{"compound": "LiCoMnO₄", "space_group": "P4₁22", "method": "r2SCANh", "computed smallest direct band-gap energy Eg,dir [eV]": 2.92, "mass per unit volume [g cm⁻³]": 4.80, "energy above the lowest-energy combination of other phases [meV/atom]": -40}
{"compound": "KGaSe₂", "space_group": "C2/c", "method": "HSE", "computed smallest direct band-gap energy Eg,dir [eV]": 2.88, "computed band gap including spin-orbit coupling [eV]": 2.82}
{"compound": "Ba3W2O9", "space_group": "R-3c", "method": "HSE", "computed smallest direct band-gap energy Eg,dir [eV]": 5.07, "computed band gap including spin-orbit coupling [eV]": 4.97}
{"compound": "RbAsS₆", "space_group": "Pc", "method": "r2SCAN+rVV10", "computed smallest direct band-gap energy Eg,dir [eV]": 2.49}